Calculated properties

compound	symmetry	system	functional	calculated lowest direct bandgap [eV]	lab value
Ga8P7As	Cm, no. 8	in the unit cell of In8P7As	HSE06	0.591	-
Cd4SSe2Te	P3m1	+1% biaxial strain in the (0001) plane	HSE06	0.681	-
PbHfSr2O6	P4/mmm, no. 123	-	r2SCAN	1.730	-
As2SiMoO8	Pm, no. 6	-	RPBE	1.613	-
TiPbO3	Amm2, no. 38	(100) biaxial strain, ε = -3%	PBEsol	2.143	-
HfSn2S6	P-3m1, no. 164	(0001) biaxial strain, ε = -2%	PBE+D3(BJ)	1.447	-
cerussite (PbCO3)	-	(001) biaxial strain, ε = +1%	HSE06@PBE	4.900	unstrained PbCO3 (Pnma): band gap 4.4 eV
MgCd2Te3	P3m1	+2% biaxial strain in the (0001) plane	GW (G0W0@LDA)	1.603	-
C	Fd-3m, no. 227	(111) biaxial strain, ε = -0.75%	PBE	5.443	unstrained C (diamond, Fd-3m): smallest direct gap 7.3 eV (Γ25'v to Γ15c)
MgZn2Te3	P-4m2	-	PBEsol	1.466	-
ZrHf2S6	R-3, no. 148	(0001) biaxial strain, ε = -1%	HSE06@PBE	2.376	-
1T-SnSSe	-	ε_biax = +2.4% in the (0001) plane, all other strains zero	HSE06@PBE	1.505	-
Sr2OI2	Ibam, no. 72	-	GLLB-SC	6.127	-
Al2O3	R3m, no. 160	ε_biax = +1.5% in the (0001) plane, all other strains zero	HSE06@PBE	5.715	unstrained Al2O3 (α, R-3c): band gap 8.8 eV (direct)
SnC	P63mc, no. 186	-	LDA	0.782	-
chalcopyrite GaCuTe2	-	ε_biax = +1.6% in the (001) plane, all other strains zero	PBE0	1.579	GaCuTe2 (I-42d): band gap 1.24 eV (300 K, p-type)